DFT results

r²SCAN gives ScHf3Mn8 [Cm, no. 8] a μ_0M of 0.28 T and a degree of spin polarisation at the Fermi energy of 19 %. r²SCAN+rVV10 shifted to the HSE06 gap gives C2H10N2O12S4Zn3 [C2/c, no. 15] an E_onset (direct absorption, α = 1/μm) of 6.41 eV, a computed optical absorption onset relative to E_g of 0.09 eV, an E_onset (direct absorption, α = 10/μm) of 6.63 eV, a 589 nm absorption coefficient due to k-conserving transitions of 0.00 per μm and an ideal solar cell efficiency η (thickness L = 0.5 μm, direct absorption) of 0.0 %. r²SCAN gives the 121Sb Mössbauer effect in LaSbO [I4/mmm, no. 139] a chemical isomer shift of antimony with respect to InSb of -1.30 mm/s, a Sb quadrupole coupling constant of 18.43 mm/s, an antimony electric field gradient (V_zz) of -42.0 ×10²¹ V/m² and a Sb-site field-gradient asymmetry parameter of 0.17. r²SCAN gives ZrTi3Ir4 [P4/mmm, no. 123] a density of states at the Fermi energy including spin-orbit interaction of 0.51 per eV per atom and a binding energy per atom relative to free atoms (SOC included) of 6.56 eV per atom. r²SCAN predicts that La2HfO5 [Pnma, no. 62] has an average atomic basin volume of lanthanum from Bader analysis of 18.9 Å³, an average atomic basin volume of hafnium from Bader analysis of 11.8 Å³ and an average atomic basin volume of oxygen from Bader analysis of 16.3 Å³. r²SCAN predicts that Zr2Ni2Cu2InAl [P-4m2, no. 115] has an absorption cross section per unit volume of a small sphere in water from 400 to 700 nm of 13 μm²/μm³ and an absorption cross section per unit volume of a small sphere in water from 700 to 1350 nm of 5.9 μm²/μm³. r²SCAN predicts that Ti3WIr2 [P4/mmm] has an enthalpy of formation of -0.68 eV per atom. r²SCAN+rVV10 predicts that LiPH2Se2 [C2/m, no. 12] has an enthalpy of formation of -0.44 eV per atom. r²SCAN+U gives LaFeO3 [Imma, no. 74] an a-axis hole mass m_h,a of 0.53 m0, a hole effective mass along c of 0.76 m0 and a hole effective mass along the b axis of 12 m0. r²SCAN gives Sc6AsO12 [R-3, no. 148] a volume dependence of the magnetic moment, ∂ln m/∂ln V of 0.28 and a bulk modulus of 180 GPa. r²SCAN predicts that Lu5In3 [P63/mcm] has a number of 5p electrons per indium atom in filled states of 2.6 and a DOS-weighted average of E − E_F over occupied In 5p states of -1.64 eV. r²SCAN predicts that GaHfTa2N2 [P63/mmc, no. 194] has a density of states at the Fermi energy including spin-orbit interaction of 0.35 per eV per atom. r²SCAN+U gives Ag2CuMnO4 [P2/m, no. 10] an elastic constant C44 of 12.0 GPa, an elastic constant C55 of 16.3 GPa, an elastic constant C66 of 44.6 GPa, an elastic constant C15 of 0.3 GPa, an elastic constant C25 of -11.3 GPa and an elastic constant C35 of -47.7 GPa. r²SCAN gives Y2ZrRhPt2Zn3 [Amm2, no. 38] an ε_2^inter(3 eV) of 14 and an ε_2^inter(5 eV) of 7.9. r²SCAN predicts that Na3Y3MnS8 [R-3m] has a magnetic moment per atom of 0.00 μB/atom. r²SCAN+rVV10 predicts that C11H11N5O5 [P-1, no. 2] has a hull distance of 237 meV/atom, an atomisation energy per atom of 4.97 eV per atom and a ρ_calc of 1.69 g/cc. r²SCAN predicts that Cr6Rh5Pt [Immm] has a magnetic moment per atom of 0.00 μB/atom. r²SCAN+U predicts that AlCrIrO6 [P42nm, no. 102] has a mean Bader effective charge Q_B of Al of 2.59 e, a mean Bader effective charge Q_B of Cr of 2.02 e, a mean Bader effective charge Q_B of Ir of 2.16 e and a mean Bader effective charge Q_B of O of -1.13 e. r²SCAN gives MgInF5 [C2/c, no. 15] a r2SCAN band gap before spin-orbit correction of 5.60 eV. r²SCAN+rVV10 shifted to the HSE06 gap gives K5AgSb2 [R-3m] a n(0) of 2.55, an optical permittivity ε_opt of 6.51, a refractive index at a wavelength of 589 nm of 3.54, a long-wavelength birefringence of 0.518, a Δn(589 nm) of 1.693 and an E_onset (direct absorption, α = 1/μm) of 1.90 eV. r²SCAN predicts that TaNbC [P3m1, no. 156] has an ε_2^inter(3 eV) of 16 and an ε_2^inter(5 eV) of 13. r²SCAN+rVV10 predicts that C6H10ClNO [C2/c, no. 15] has a hole effective mass along the b axis of 2.1 m0 and a hole effective mass at 4° from [101] of 6.0 m0. r²SCAN gives EuZnGeS4 [Fddd, no. 70] a plasma energy of 0.55 eV, an rms band velocity at the Fermi level of 0.80 ×10⁵ m/s, a ρ·λ of 231 ×10⁻¹⁶ Ω m², a minimum plasma frequency of 0.47 eV, a largest intraband plasma frequency of 0.63 eV and an electrical resistivity times electron mean free path (ρ·λ) for transport along the best axis of 195 ×10⁻¹⁶ Ω m². r²SCAN gives PuAs [Pm-3m] a DOS-weighted average of E − E_F over occupied As 4p states of -2.45 eV.